DFT results

Calculations on Ba2RhPt4Sb3 in P-4m2 with r2SCAN meta-GGA yield a mean atomic volume of 23.3 Å³ per atom. Calculations on Y2Ir3Al9 in C2/c with r2SCAN meta-GGA yield a mean Y Bader volume of 15.3 Å³, a mean Ir Bader volume of 38.7 Å³ and a mean Al Bader volume of 9.5 Å³. With r2SCAN meta-GGA, we obtain for Hf2VB6 in P6/mmm a hafnium 5d density of states at the Fermi energy per eV per hafnium atom of 0.28, a vanadium 3d density of states at the Fermi energy per eV per vanadium atom of 0.95 and a boron 2p density of states at the Fermi energy per eV per boron atom of 0.062. Calculations on CaAgSb in F-43m with HSE06 hybrid DFT yield a calculated energy gap of 0.57 eV. Calculations on Y3RuIn5 in P-62m with r2SCAN meta-GGA yield a calculated energy gap of 0.00 eV. With r2SCAN meta-GGA, we obtain for Na2CeNpN4 in P2/m an electron effective mass for density of states calculations of 3.8 m₀, a NC (300 K) of 1.9e+20 per cm³, an energy distance to the next-lowest conduction band with the same spin orientation of 0.02 eV, a hole effective mass mp* of 3.2 m₀, a density of states effective mass of holes of 3.7 m₀ and an effective density of states in the valence band at 300 K of 1.8e+20 per cm³. With r²SCAN+rVV10, we obtain for C6N2Se2S2Cl2 in P21/c a band gap pressure coefficient of -60.5 meV/GPa, a calculated band gap volume deformation potential of 1.12 eV, a calculated slope of the minimum direct gap vs. ln(V/V0) of 1.60 eV and a bulk modulus −V(∂P/∂V) of 18.6 GPa. Calculations on K2SnO2 in P212121 with r2SCAN meta-GGA yield a band gap pressure coefficient of 17.4 meV/GPa, a calculated band gap volume deformation potential of -0.43 eV, a calculated slope of the minimum direct gap vs. ln(V/V0) of -0.43 eV and a bulk modulus −V(∂P/∂V) of 24.6 GPa.